DFT results

A surface Y atom (bonded to 5 O, and to S of the adsorbate; 0.9 Å below the adsorbate-free surface's top heavy atom; one of 3 alike) beside reacted EtSH (split into C2H5S (on Y) and H (on O)) on clean Y2O3(111) (bixbyite, space group Ia-3) (adsorbate coverage of 0.52 per nm²) was studied in HSE06 ΔSCF on r2SCAN+rVV10 geometries (remark: its lab check passed, but had no case like this; its calibration, in a metal, may not carry over; other products may be lower; less sure for a transition metal in a compound), where its E_B(Y 3d5/2) (adsorbate-free surface E_vac = 0, calibrated to one experimental line) equals 161.01 eV.